## CrHMnO4 [Pc]
r2SCAN+U results
magnetization M: 0.00 μB per atom

## KSiB3 [R-3m]
r2SCAN+rVV10 results
magnetization M: 0.00 μB per atom

## ClNa3P2S6 [P1]
r2SCAN+rVV10 results
magnetization M: 0.00 μB per atom

## BeCr12GeO21 [R-3]
r2SCAN+U results
magnetization M: 0.00 μB per atom

## CeHN [R-3m]
r2SCAN results
magnetization M: 0.00 μB per atom

## GdVO4 [I41/amd]
r2SCAN results
magnetization M: 0.00 μB per atom

## BaCrIr5P2 [P4/mmm]
r2SCAN results
magnetization M: 0.00 μB per atom

## Cl6Cs2HgPb [Fm-3m]
r2SCAN+rVV10 results
magnetization M: 0.00 μB per atom

## Be2CrF6Hg [C2/m]
r2SCAN+U results
magnetization M: 0.00 μB per atom

## Ba2Sb [P4/nmm]
r2SCAN results
magnetization M: 0.00 μB per atom

## rock-salt KBr [Fm-3m]
HSEsol results
magnetization M: 0.00 μB per atom

## Cu3O8Rh4 [R-3m]
r2SCAN results
remark: the magnetic order is undecided
magnetization M: 0.07 μB per atom

## Cs2F5Sb [I4mm]
HSE06 results
magnetization M: 0.00 μB per atom

## ClORb3 [Pnma]
PBE results
magnetization M: 0.00 μB per atom

## FeGaLi2O4 [I-42m]
HSE06 results
magnetization M: 0.00 μB per atom

## TlI [Fm-3m]
r2SCAN results
magnetization M: 0.00 μB per atom